First-principles data

AlN (P63mc), cleavage through a sheet of Si on Al sites in the (10-10) plane, wurtzite structure, 1.62 Si per nm² or 1 per 4 primitive cells of the plane, neutral cell, cut between atomic planes 1.79 Å apart, with Al and N outermost on both sides | HSE06 on r2SCAN geometries (remark: not checked against measurements; may depend on the slab's thickness) | E_seg per Si atom (bulk → relaxed cleavage surface, negative values weaken cohesion) -2.82 eV | relative change in relaxed work of separation with respect to the pure crystal -15.6 % | relaxed cleavage energy (sum over both faces) 3.94 J m⁻²